r2SCAN gives K4CdAsP [P21/m, monoclinic] a shear modulus of 8 GPa and a Young's modulus of 21 GPa.

r2SCAN predicts that TaRe2Al [Fm-3m, cubic] has a volume of 15.2 Å³/atom.

r²SCAN+rVV10 gives PtWCl6 [P-1, triclinic] a density of 5.25 g/cm³, an energy above competing phases of 91 meV/atom, a cohesive energy of 3.69 eV/atom and a states at Fermi level of 0.19 per eV per atom.

r²SCAN+U gives Co2MnSiO6 [P-1, triclinic] a volume of 10.2 Å³/atom.

r2SCAN predicts that SrIrO3 [Cmcm, orthorhombic] has a largest atomic moment of 0.40 μB, a magnetisation of 0.00 T, a size of the spin polarisation at Fermi level of 0.00 % and a lead of parallel spins over the best other order of -6.8 meV per magnetic atom.

r²SCAN+rVV10 gives CsCuTe4 [P213, cubic] a shear modulus of 5 GPa and a Young's modulus of 13 GPa.

r²SCAN+U gives LiZn2CoMn2O8 [P212121, orthorhombic] a bulk modulus of 163 GPa.

r2SCAN predicts that Li3In2Se4F [Cm, monoclinic] has a formation energy of -1.43 eV/atom.

r2SCAN gives Be4Si2O7(OH)2 [Cmc21, orthorhombic] a density of 2.62 g/cm³, an energy above competing phases of -7 meV/atom and a cohesive energy of 5.87 eV/atom. Measurements on it find a density of 2.6 g/cm³ (bertrandite).

r²SCAN+rVV10 predicts that LaAg3SnO5 [C2/m, monoclinic] has a density of 6.72 g/cm³, an energy above competing phases of 112 meV/atom and a cohesive energy of 4.69 eV/atom.

derived from the RPA on a second structure type (on r²SCAN's orbitals) predicts that wurtzite AgBr [P63mc] (type: rock salt) has an absolute RPA energy difference from the rock-salt form of 40 meV per atom.

r2SCAN gives ordered PaSe0.8S0.2 [R-3m, rhombohedral] (nonmagnetic calculation) a formation energy of -1.40 eV/atom.

r²SCAN+DMFT at 600 K with a fixed double counting, paramagnetic predicts that Ti5NbC5 [C2/m, monoclinic] has a paramagnet's gap by DMFT of 0.0 eV, a mass enhancement by DMFT of 1.12, an electronic heat capacity coefficient γ by DMFT, per formula unit of 9.3 mJ/(mol K²), a largest instantaneous local moment along one axis by DMFT of 1.64 μB and a paramagnet's largest lasting local moment along one axis by DMFT of 0.10 μB.

r2SCAN gives SrCrTiO6 [P-1, triclinic] a density of 4.11 g/cm³, an energy above competing phases of 144 meV/atom and a cohesive energy of 5.67 eV/atom.

r2SCAN predicts that BaAg2MnO6 [P1, triclinic] has a density of 5.68 g/cm³, an energy above competing phases of 27 meV/atom, a cohesive energy of 4.16 eV/atom and a states at Fermi level of 0.28 per eV per atom.

r²SCAN+rVV10 predicts that ZrVSbO7 [Cc, monoclinic] has a volume of 13.5 Å³/atom.